First-principles data

## AgPd3Ba4 (No. 25)
DFT-r2SCAN results
plasma energy: 2.89 eV
root-mean-square Fermi velocity: 4.89 ×10⁵ m/s
figure of merit ρ0λ: 30.9 ×10⁻¹⁶ Ω m²
min. plasma freq.: 2.65 eV
largest principal plasma frequency: 3.20 eV
resistivity × MFP along the best axis: 26.7 ×10⁻¹⁶ Ω m²